According to r²SCAN molecular dynamics, one impact of a neutral 50 eV Ar atom on a-SiO₂ with 1.4 free OH/nm² (incident along the normal, aimed at a point 0.1 Å from the highest Si atom, on a line that passes 1.28 Å from O at the top and 1.96 Å from H 0.1 Å above the top, slab at 0 K) (remark: one trajectory, not a mean; a learned potential made the glass) has a closest approach d_min of the incident particle to any H atom of 2.19 Å, a closest approach d_min of the incident particle to any O atom of 1.71 Å, a closest approach d_min of the incident particle to any Si atom of 1.39 Å, a largest recoil energy imparted to any one oxygen atom of the target of 13.67 eV, a largest recoil energy imparted to any one silicon atom of the target of 13.65 eV and a largest recoil energy imparted to any one hydrogen atom of the target of 0.85 eV.